Computed values

Formula, System, Theory, Remark, Initial-state adsorption energy Ead (negative for binding) [eV], E_rxn (non-interacting products minus non-interacting reactants) [eV]
H/4H-SiC(0001) at a coverage of one H on every surface Si site, "etch step (*C)3Si• + HF(g) → (*C)3SiF + H(g) (the dangling bond taking F from HF), 0.98 nm² slab model", HSE06-D3(BJ)//r²SCAN+rVV10 with a CCSD(T) cluster correction, not checked against measurements; on the hexagonally stacked one of this polytype's two terraces, -0.10, -0.73